r2SCAN's bands with HSE06's correction to the gap (with spin-orbit coupling) predicts that CaIn2P2 (P63/mmc) (temperature: 600, carriers: electrons, doping: 19) has a theoretical band gap in the presence of spin-orbit coupling of 1.16 eV.